| Crystal | Space group | observed | Method | Result |
|---|---|---|---|---|
| defect chalcopyrite HgIn2Te4 | I-4 | HgIn2Te4 (phase not stated): hole mobility 140 cm²/(V s) | AMSET without the carriers' screening of phonons (r²SCAN's bands fitted to HSE06's, with spin-orbit coupling) | AMSET-calculated hole mobility μh at 300 K 98 cm²/Vs; S (AMSET, p = 10¹⁹ cm⁻³, T = 300 K) 182 μV K⁻¹; AMSET-predicted p-type electrical conductivity at a carrier density of 10¹⁹ cm⁻³ and T = 300 K 86 S/cm; μh (AMSET, 300 K, second-best axis) 116 cm²/Vs; μp from AMSET at 300 K and 10¹⁹ holes/cm³ 54 cm²/Vs; Fröhlich scattering rate for holes in the pristine material at 300 K 46.4 per ps |
| Nb₂B₂C | R-3m, rhombohedral | - | linear response in PBEsol | electron-phonon coupling constant 0.74 |
| Rb₂P₃ | Fmmm, orthorhombic | - | r²SCAN+rVV10 | mass per unit volume 2.81 g cm⁻³; E_hull (compound itself excluded from the hull) -46 meV/atom; crystal binding energy relative to isolated atoms 3.03 eV per atom |
| Rb₂TlInF₆ | I4/m, tetragonal | - | r²SCAN+rVV10 | mass per unit volume 5.23 g cm⁻³; E_hull (compound itself excluded from the hull) 6 meV/atom; crystal binding energy relative to isolated atoms 3.97 eV per atom |
| PbMg(CO₃)₂ | R-3, rhombohedral | - | HSE06 | calculated bandgap energy 5.78 eV |
| BaSbO2Cl | Cmcm | - | r²SCAN | m*_DOS,e 1.61 m_e; electron effective mass in the lightest direction 0.53 m_e; electron effective mass in the heaviest direction 2.14 m_e; energy separation to the next conduction band at the CBM 1.17 eV; valence-band DOS effective mass 6.00 m_e; effective hole mass mh* along the direction of smallest mass 1.96 m_e |
| double perovskite Sr₂ScTaO₆ | P2₁/c, monoclinic | - | r²SCAN, of the electrons alone, at long wavelengths | refractive index 2.072; birefringence 0.008 |
| rutile TiO₂ | - | TiO2 (anatase, I41/amd): electron mass 1 m_e (single crystal) | r²SCAN | electron effective mass m* 1.07 m_e |